DFT results

r2SCAN gives the (001) surface plane of Zr-Ni-Zn compound ZrNi3Zn9 (space group #12) (no spin) a work function of 4.2 eV.
r2SCAN predicts that the (11-22) surface plane of Hf5Si3B (space group #193) has a work function of 3.8 eV.